| formula | symmetry | system | method | result |
|---|---|---|---|---|
| Sn2CdTeS2 | Cmcm | - | r2SCAN+SOC | formation energy -0.38 eV per atom |
| NbMnPd14 | P4/mmm | point defect V_Pd⁰ (site 2 of 5), 32-atom supercell | r2SCAN+rVV10 | density of states within about 0.4 eV of the Fermi level 0.954 states/eV per atom; spin polarisation near the Fermi level -7.00 %; net spin moment of the cell 10.08 μB; largest spin moment on one atom 4.231 μB |